crystal & case & theory & remark & energy of adsorption before reaction (negative = favourable) [eV] & E$_{rxn}$ (non-interacting products minus non-interacting reactants) [eV] & relative energy of the adsorbed product state (separated reactants = 0) [eV] \\
\hline
Si(110) with a monolayer of H (one on each outermost Si atom) & etch step (*Si)(*SiH)2SiH + HBr(g) → (*Si)(*SiH)2SiBr + H2(g) (HBr replacing H), 1.25 nm² cell & HSE06-D3(BJ)//r²SCAN+rVV10 with a CCSD(T) cluster correction & not checked against measurements & -0.13 & -0.88 & -0.15 \\